Simulation summary

HSE06 predicts that B_(Ge,Si) at the NiSi$_{0.5}$Ge$_{0.5}$(10$\bar{1}$)/Si$_{0.5}$Ge$_{0.5}$(111) interface (incorporated dose: 1.88x10^14 at/cm2) (remark: the Fermi level reaches a band edge; an idealized interface; the same calculation in r2SCAN failed its lab check) has an electron Schottky barrier height shift, doped minus undoped of 0.48 eV.
HSE06 gives Sb in place of Ge or Si at the interface of C49-TiSi2(010) on Si0.5Ge0.5(001) (1.62×10¹⁴ per cm²) (remark: a lone dopant may differ; an idealized interface; the same calculation in r2SCAN failed its lab check) an electron Schottky barrier height shift, doped minus undoped of 0.12 eV.
HSE06 predicts that beryllium substituting for gallium at the Pd(001)/GaAs(001) interface (incorporated dose: 1.56x10^14 at/cm2) (remark: a nearly equal site gives another shift; a coarse k-mesh; a lone dopant may differ; an idealized interface; the same calculation in r2SCAN failed its lab check on Si and Ge) has an electron Schottky barrier height shift, doped minus undoped of 0.01 eV.
r²SCAN gives In substituting for Si at the NiSi(001)/Si(001) interface (incorporated dose: 1.12x10^14 at/cm2) (remark: an idealized interface; this method failed its lab check) an electron Schottky barrier height shift, doped minus undoped of -0.04 eV.
HSE06 predicts that NiGe(212)/Ge(001) contact with P dopant atoms on interfacial Ge sites (incorporated dose: 1.55x10^14 at/cm2) (remark: a coarse k-mesh; an idealized interface; the same calculation in r2SCAN failed its lab check) has an electron Schottky barrier height shift, doped minus undoped of -0.02 eV.
HSE06 predicts that WSi$_2$(110)/Si(111) contact with Se dopant atoms on interfacial Si sites (incorporated dose: 1.95x10^14 at/cm2) (remark: a lone dopant may differ; an idealized interface; the same calculation in r2SCAN failed its lab check) has an electron Schottky barrier height shift, doped minus undoped of -0.06 eV.
r²SCAN gives substitutional Ge on the Ga/In site at the TiN(001)/In$_{0.5}$Ga$_{0.5}$As(001) interface (incorporated dose: 0.72x10^14 at/cm2) (remark: the Fermi level reaches a band edge; an idealized interface; this method failed its lab check on Si and Ge) an electron Schottky barrier height shift, doped minus undoped of -0.18 eV.
r²SCAN predicts that P in place of Si at the interface of TiSi(111) on Si(001) (0.56×10¹⁴ per cm²) (remark: an idealized interface; this method failed its lab check) has an electron Schottky barrier height shift, doped minus undoped of 0.00 eV.
r²SCAN predicts that Pd dopant on the interfacial Co site of the CoSi$_2$(001)/Si(001) contact, sevenfold interface structure (incorporated dose: 1.69x10^14 at/cm2) (remark: an idealized interface; this method failed its lab check) has an electron Schottky barrier height shift, doped minus undoped of -0.05 eV.
r²SCAN gives Se in place of Si at the interface of PtSi(001) on Si(001) (0.84×10¹⁴ per cm²) (remark: the Fermi level reaches a band edge; an idealized interface; this method failed its lab check) an electron Schottky barrier height shift, doped minus undoped of -0.29 eV.
HSE06 gives WSi$_2$(110)/Si(111) contact with Ge dopant atoms on interfacial Si sites (incorporated dose: 1.95x10^14 at/cm2) (remark: an idealized interface; the same calculation in r2SCAN failed its lab check) an electron Schottky barrier height shift, doped minus undoped of -0.01 eV.
HSE06 predicts that Al substituting for Si at the TiN(111)/Si(111) interface (incorporated dose: 1.95x10^14 at/cm2) (remark: a lone dopant may differ; an idealized interface; the same calculation in r2SCAN failed its lab check) has an electron Schottky barrier height shift, doped minus undoped of 0.13 eV.